Calculated properties

Q: What does DFT (PBEsol) give for tetragonal MgAg2GeS4 [I-4, no. 82]?
A: The mean electron effective mass is 0.17 electron masses.

Task: estimate the DFT (PBEsol) result for tetragonal CdMg2SeTe2 [I-4m2, no. 119].
Answer: mean electron effective mass 0.13 electron masses

Q: What does DFT (PBEsol) give for cubic perovskite CsMgCl3?
A: The mean electron effective mass is 0.35 electron masses.

Task: estimate the DFT (r2SCAN) result for monoclinic HgN2 [C2/m, no. 12].
Answer: mean electron effective mass 0.19 electron masses

Q: What does DFT (r2SCAN) give for tetragonal ZnInGaSe4 [I-4, no. 82]?
A: The mean electron effective mass is 0.15 electron masses.

Task: estimate the BEEF-vdW result for rhombohedral Pb3MgS4 [R-3m, no. 166].
Answer: mean electron effective mass 0.30 electron masses

Task: estimate the DFT (r2SCAN) result for rhombohedral NaScTi2O6 [R3, no. 146] (remark: doubtful).
Answer: mean electron effective mass 1.70 electron masses

Q: What does LDA+U give for monoclinic La2Ti2O7 [C2/m, no. 12] (remark: doubtful)?
A: The mean electron effective mass is 2.76 electron masses.